DFT results

compound; functional; remark; result
junction between InGaAs (81.25% In) and In0.25Al0.75As0.6875Sb0.3125 (substrate: InP(001)); HSE06 with spin–orbit coupling; -; "ΔEc (In0.25Al0.75As0.6875Sb0.3125 relative to In0.8125Ga0.1875As) 1.05 eV; ΔEv (In0.8125Ga0.1875As relative to In0.25Al0.75As0.6875Sb0.3125) 0.0994 eV; calculated energy gap of In0.8125Ga0.1875As 0.421 eV; calculated energy gap of In0.25Al0.75As0.6875Sb0.3125 1.57 eV"
junction between InGaAs (62.5% In) and InAlAs (6.25% In) (substrate: InP(110)); HSE06 with spin–orbit coupling; -; "ΔEc (In0.0625Al0.9375As relative to In0.625Ga0.375As) 0.830 eV; ΔEv (In0.625Ga0.375As relative to In0.0625Al0.9375As) 0.415 eV; calculated energy gap of In0.625Ga0.375As 0.553 eV; calculated energy gap of In0.0625Al0.9375As 1.80 eV"
junction between In0.75Ga0.25As0.5625P0.4375 and InAlAs (6.25% In) (substrate: InP(001)); HSE06 with spin–orbit coupling; -; "ΔEc (In0.0625Al0.9375As relative to In0.75Ga0.25As0.5625P0.4375) 0.569 eV; ΔEv (In0.75Ga0.25As0.5625P0.4375 relative to In0.0625Al0.9375As) 0.197 eV; calculated energy gap of In0.75Ga0.25As0.5625P0.4375 0.894 eV; calculated energy gap of In0.0625Al0.9375As 1.66 eV"
La0.5Y0.5ScO3/SrSnO3 on Sr0.5Pb0.5HfO3(001); a dielectric-dependent hybrid with spin–orbit coupling; this method failed a lab check: barrier for electrons; ΔEc (SrSnO3 relative to La0.5Y0.5ScO3) -2.71 eV